Simulation summary

With r2SCAN+rVV10, we obtain for a 2D form of MoSSe (Pmma, no. 51) (2 layers) an ionization potential (IP) of 5.53 eV.
Calculations on BiAsS3 (Pnma, no. 62) with HSE06 (remark: doubtful: it includes the strain energy of another functional's geometry) yield a heat of formation of -0.15 eV atom⁻¹.
Calculations on a neutral native K interstitial in KAgRuF6 (P312, no. 149) (27-atom cell, from the pure elements) with MACE-MPA-0+D3(BJ) (machine-learned potential) yield a formation energy of -3.35 eV.
Calculations on the (100) stannite CuZn2InS4 surface (I-42m, no. 121) (10.8 Å film) with HSE06 yield an ionization potential (IP) of 5.78 eV.